Simulation summary

At the DFT-r2SCAN level, Li7CuCl8 (Fm-3m) shows a mean atomic volume of 16.7 Å^3/atom.
According to DFT-r2SCAN, tetragonal ordered Sn0.5Ge0.5O2 (No. 113) has a mean atomic volume of 10.7 Å^3/atom.
According to DFT-r2SCAN, AgHF2 (P4/mbm) has a mean atomic volume of 11.1 Å^3/atom.
At the DFT-r2SCAN level, LaRhPdSi2 (I-4m2) shows a mean atomic volume of 17.8 Å^3/atom.
At the DFT-r2SCAN level, monoclinic NiScO3 (No. 14) shows a mean atomic volume of 9.5 Å^3/atom.
At the DFT-r2SCAN level, V3Re4N5 (P-6m2) shows a mean atomic volume of 10.0 Å^3/atom.
At the DFT-r2SCAN level, tetragonal Zr2SiO6 (No. 88) shows a mean atomic volume of 10.4 Å^3/atom.
According to DFT-r2SCAN, triclinic KTlIn2Ta3WO12 (No. 2) has a mean atomic volume of 14.8 Å^3/atom.